Simulation summary

DFT-PBEsol gives PtCu2Al2 (R3m) a volumetric mass density of 9.151 g/cm^3, an average nearest-neighbor distance of 2.558 Å, a unit cell dimension a of 2.785 Å, a c lattice constant of 30.49 Å and an average Pt-site bond length (12 nearest neighbors) of 2.711 Å.